Simulation summary

crystal  symmetry  functional  remark  energy of mixing from TlInCl3 and TlInBr3 in the R3 structure [meV/atom]
InTlBr$_{2}$Cl  No. 1  HSE06  doubtful: it includes the strain energy of another functional's geometry  2.504